DFT results

Within DFT-r2SCAN, Nb2FeAl3 (space group P63/mmc) is found to have a root-mean-square Fermi velocity of 3.10 10⁵ m/s, a plasma frequency along a of 2.40 eV, a plasma frequency along b of 2.40 eV and a plasma frequency along c of 2.36 eV.
trigonal TiTaCo₃Ga (space group P3m1) was studied in DFT-r2SCAN, where its root-mean-square Fermi velocity equals 2.51 10⁵ m/s, its plasma frequency along a equals 1.55 eV, its plasma frequency along b equals 1.55 eV and its plasma frequency along c equals 2.05 eV.
rhombohedral ReCo₃Al₄ (space group R3̄m) was studied in DFT-r2SCAN, where its root-mean-square Fermi velocity equals 4.58 10⁵ m/s, its plasma frequency along a equals 4.56 eV, its plasma frequency along b equals 4.56 eV and its plasma frequency along c equals 3.84 eV.
cubic UAl₃ (space group Pm3̄m) was studied in DFT-r2SCAN, where its root-mean-square Fermi velocity equals 5.92 10⁵ m/s, its plasma frequency along a equals 4.83 eV, its plasma frequency along b equals 4.83 eV and its plasma frequency along c equals 4.83 eV.